Simulation summary

formula & system & method & net magnetization [Bohr magnetons per atom] \\
\hline
murdochite-type Mg6MnO8 & -1% uniaxial strain along [001] & PBE0-1/3 & 0.20 \\